crystal & case & theory & remark & result \\
\hline
amorphous InGaZnO4 of low density (5.53 g/cm³) & In atom (bonded to 6 O at 2.09 to 2.29 Å), defect-free, quenched sample 3 & HSE06 on r2SCAN geometries & such values missed their lab check, which had only other elements; a learned potential made the glass & ¹¹⁵In NMR quadrupolar coupling parameter C_Q -242 MHz \\
supported Cu2 cluster on SiO2(101) in the α-cristobalite phase (NH2 density 4.9 nm⁻²) & unreacted with the surface & DFT (PBEsol) & the same calculation in r2SCAN+rVV10 missed its lab check; may include a change of the surface itself; the surface is metastable, as it has a lower form & energy of the heaped or upright form less the flat-lying form 0.03 eV \\